Calculated properties

Calculations on W$_2$KSbO$_8$ (space group P$\bar{1}$, no. 2) with r²SCAN yield a shear modulus of 16 GPa and a Young's modulus E of 39 GPa. With r²SCAN+U, we obtain for AlCr$_{12}$Rh$_7$O$_{48}$ (aluminum chromium rhodium oxide) (space group R3, no. 146) a shear modulus of 30 GPa and a Young's modulus E of 69 GPa.